{"formula": "Cu3Au-type PdAu3", "xc": "GGA-PBE", "remark": "doubtful", "ΔH_mix from the Fm-3m end members Pd and Au [meV atom⁻¹]": -66.29}